Crystal & Symmetry & System & Functional & Electron affinity [eV] \\
\hline
As & Cmce & sheet, 1 layer & DFT-LDA & 4.13 \\